Computed values

Within r²SCAN, the recoil ejection of F from the surface of monolayer of MoS2, then modified (S replaced by F: 1.4 per nm²) (kick along the outward normal to the F atom, which has 3 F-Mo bonds to the surface and lies 0.27 Å below the highest atom, 1.40 nm² cell at 0 K) is found to have a mean length of its F-Mo bonds to the surface (before the kick) of 2.31 Å, a Bader charge of the kicked F (before the kick) of -0.69 e and a mean Bader charge of the Mo bonded to it (before the kick) of 1.19 e.